DFT results

RbPu2Cl5 (I4/mcm)
functional: r2SCAN+U
electrons per atom (filled shells, Rb 4p): 6.0
band centre from the valence band top (filled shells, Rb 4p): -13.07 eV
electrons per atom (filled shells, Pu 6d): 1.1
band centre from the valence band top (filled shells, Pu 6d): -5.89 eV
electrons per atom (filled shells, Pu 5f): 5.9
band centre from the valence band top (filled shells, Pu 5f): -0.71 eV